First-principles data

formula  space group  method  result
Sr2RhPd3In4  P-4m2  DFT (r2SCAN)  average atomic basin volume of strontium from Bader analysis 19.8 Å³; average atomic basin volume of rhodium from Bader analysis 24.2 Å³; average atomic basin volume of palladium from Bader analysis 25.7 Å³; average atomic basin volume of indium from Bader analysis 22.6 Å³
Li2CuSn2  I4_1/amd  DFT (r2SCAN)  average atomic basin volume of lithium from Bader analysis 3.7 Å³; average atomic basin volume of copper from Bader analysis 20.5 Å³; average atomic basin volume of tin from Bader analysis 33.1 Å³
brüggenite (Ca(IO3)2·H2O)  -  DFT (r2SCAN)  average atomic basin volume of calcium from Bader analysis 11.8 Å³; average atomic basin volume of hydrogen from Bader analysis 2.0 Å³; average atomic basin volume of iodine from Bader analysis 17.0 Å³; average atomic basin volume of oxygen from Bader analysis 15.6 Å³
Mg2PdIn2  I41/amd  DFT (r2SCAN)  average atomic basin volume of magnesium from Bader analysis 7.8 Å³; average atomic basin volume of palladium from Bader analysis 28.8 Å³; average atomic basin volume of indium from Bader analysis 32.1 Å³
Fe14IrGa  Cmmm  DFT (r2SCAN)  average atomic basin volume of iron from Bader analysis 11.6 Å³; average atomic basin volume of iridium from Bader analysis 18.5 Å³; average atomic basin volume of gallium from Bader analysis 12.9 Å³
Mg4Pd2CuAu  R-3m  DFT (r2SCAN)  average atomic basin volume of magnesium from Bader analysis 5.6 Å³; average atomic basin volume of palladium from Bader analysis 27.2 Å³; average atomic basin volume of copper from Bader analysis 22.1 Å³; average atomic basin volume of gold from Bader analysis 29.3 Å³
PbBi2Fe2TiO9  Cmm2  r2SCAN+U  average atomic basin volume of lead from Bader analysis 20.9 Å³; average atomic basin volume of bismuth from Bader analysis 18.5 Å³; average atomic basin volume of iron from Bader analysis 8.5 Å³; average atomic basin volume of titanium from Bader analysis 7.4 Å³; average atomic basin volume of oxygen from Bader analysis 13.2 Å³
MoGaB  Cmcm  DFT (r2SCAN)  average atomic basin volume of molybdenum from Bader analysis 13.6 Å³; average atomic basin volume of gallium from Bader analysis 13.1 Å³; average atomic basin volume of boron from Bader analysis 8.1 Å³
BaSn2P2  R-3m  r2SCAN+rVV10  average atomic basin volume of barium from Bader analysis 26.9 Å³; average atomic basin volume of tin from Bader analysis 25.3 Å³; average atomic basin volume of phosphorus from Bader analysis 29.7 Å³
BaSrPd4Si2  P-6m2  DFT (r2SCAN)  average atomic basin volume of barium from Bader analysis 27.9 Å³; average atomic basin volume of strontium from Bader analysis 19.8 Å³; average atomic basin volume of palladium from Bader analysis 22.3 Å³; average atomic basin volume of silicon from Bader analysis 19.1 Å³
SrCaGaAl  Amm2  DFT (r2SCAN)  average atomic basin volume of strontium from Bader analysis 22.9 Å³; average atomic basin volume of calcium from Bader analysis 17.8 Å³; average atomic basin volume of gallium from Bader analysis 43.5 Å³; average atomic basin volume of aluminum from Bader analysis 36.2 Å³
CuAsBrCl6  P1  r2SCAN+U+rVV10  average atomic basin volume of copper from Bader analysis 12.4 Å³; average atomic basin volume of arsenic from Bader analysis 17.3 Å³; average atomic basin volume of bromine from Bader analysis 31.9 Å³; average atomic basin volume of chlorine from Bader analysis 29.8 Å³
Ba3Sr5Ti8O24  P4/mmm  DFT (r2SCAN)  average atomic basin volume of barium from Bader analysis 20.0 Å³; average atomic basin volume of strontium from Bader analysis 15.5 Å³; average atomic basin volume of titanium from Bader analysis 6.8 Å³; average atomic basin volume of oxygen from Bader analysis 12.4 Å³
Ta4Nb3Fe  P4/mmm  DFT (r2SCAN)  average atomic basin volume of tantalum from Bader analysis 17.9 Å³; average atomic basin volume of niobium from Bader analysis 16.8 Å³; average atomic basin volume of iron from Bader analysis 15.2 Å³
La3NiIr  C2/m  DFT (r2SCAN)  average atomic basin volume of lanthanum from Bader analysis 28.9 Å³; average atomic basin volume of nickel from Bader analysis 26.4 Å³; average atomic basin volume of iridium from Bader analysis 33.2 Å³
MgAgZn3  P2_1/m  DFT (r2SCAN)  average atomic basin volume of magnesium from Bader analysis 6.8 Å³; average atomic basin volume of silver from Bader analysis 22.2 Å³; average atomic basin volume of zinc from Bader analysis 17.5 Å³
SrCa2IrO6  P2_1/c  DFT (r2SCAN)  average atomic basin volume of strontium from Bader analysis 16.3 Å³; average atomic basin volume of calcium from Bader analysis 12.2 Å³; average atomic basin volume of iridium from Bader analysis 10.6 Å³; average atomic basin volume of oxygen from Bader analysis 14.2 Å³
Mg2NiO3  C2/m  r2SCAN+U  average atomic basin volume of magnesium from Bader analysis 4.4 Å³; average atomic basin volume of nickel from Bader analysis 8.6 Å³; average atomic basin volume of oxygen from Bader analysis 12.6 Å³
Rb2PbHgI6  P1  r2SCAN+rVV10  average atomic basin volume of rubidium from Bader analysis 31.4 Å³; average atomic basin volume of lead from Bader analysis 27.9 Å³; average atomic basin volume of mercury from Bader analysis 27.6 Å³; average atomic basin volume of iodine from Bader analysis 54.6 Å³
C12H6N2O4Pb  Pmn2_1  r2SCAN+rVV10  average atomic basin volume of lead from Bader analysis 22.8 Å³; average atomic basin volume of carbon from Bader analysis 8.8 Å³; average atomic basin volume of oxygen from Bader analysis 16.6 Å³; average atomic basin volume of nitrogen from Bader analysis 13.9 Å³; average atomic basin volume of hydrogen from Bader analysis 5.4 Å³
MgCoF6  P-31c  r2SCAN+U  average atomic basin volume of magnesium from Bader analysis 4.6 Å³; average atomic basin volume of cobalt from Bader analysis 6.1 Å³; average atomic basin volume of fluorine from Bader analysis 12.8 Å³
C9H14ClNO6  C2/c  r2SCAN+rVV10  average atomic basin volume of carbon from Bader analysis 8.3 Å³; average atomic basin volume of hydrogen from Bader analysis 3.8 Å³; average atomic basin volume of oxygen from Bader analysis 17.5 Å³; average atomic basin volume of nitrogen from Bader analysis 12.4 Å³; average atomic basin volume of chlorine from Bader analysis 31.1 Å³
NiMnSe2  P4/mmm  r2SCAN+rVV10  average atomic basin volume of nickel from Bader analysis 12.1 Å³; average atomic basin volume of manganese from Bader analysis 11.3 Å³; average atomic basin volume of selenium from Bader analysis 24.0 Å³
Ni12ZnSi3  P4/mmm  DFT (r2SCAN)  average atomic basin volume of nickel from Bader analysis 10.5 Å³; average atomic basin volume of zinc from Bader analysis 10.3 Å³; average atomic basin volume of silicon from Bader analysis 10.7 Å³